r2SCAN run on WMoS3Se [Cm, #8], sheet, 1 monolayer (remark: doubtful) finished: effective mass of electrons = 0.46 m_e